Computed values

- MgO (space group Fm-3m), F on O's site next to Ga on Mg's site, charge +1, spin 1/2, about C4v symmetry, nucleus: Mg with 1 F at 1.95 Å and 5 O at 1.99 to 2.10 Å, 4.49 Å from the atom with the most spin: r2SCAN on HSE06 geometries (remark: this charge is never the stable one) quadrupole coupling eQVzz/h of ²⁵Mg -3.27 MHz, net spin on the atom (in its Voronoi cell) 0.004 electrons